Task: estimate the rev-vdW-DF2 result for PF3 adsorbate on IrSi(011) with Si termination, indexed with axes b < a < c.
Answer: shortest bond from adsorbate P to surface Ir 2.21 Å and F-P bond length within the adsorbate 1.58 Å